La6CO5 (space group C2/m), (010) surface plane, d_slab = 16.4 Å | DFT-HSE06 | calculated electronic band gap 0.00 eV
Mg6IrPd2 (space group P-3m1), (0001) surface plane, d_slab = 8.5 Å | DFT-HSE06 | calculated electronic band gap 0.00 eV
Li4IrO5 (space group I4/m), (100) surface plane, d_slab = 9.9 Å | DFT-r2SCAN | calculated electronic band gap 0.00 eV
RuIrO4 (space group Cmmm), (010) surface plane, d_slab = 9.5 Å | DFT-r2SCAN | calculated electronic band gap 0.00 eV